Calculated properties

r2SCAN meta-GGA run on Ta2VB4C (R-3m) finished: enthalpy of formation = -0.71 eV atom⁻¹
r²SCAN+rVV10 run on CsK2Bi (Fm-3m) finished: volumetric mass density = 4.26 g/cm3, energy above the convex hull of competing phases = -31 meV atom⁻¹
r²SCAN+rVV10 run on Ca4Mn2As2Se3 (P-3m1) finished: computed electronic band gap = 0.50 eV
r2SCAN meta-GGA run on CsTlH2 (Cmcm) finished: cell volume per atom = 27.2 A^3/atom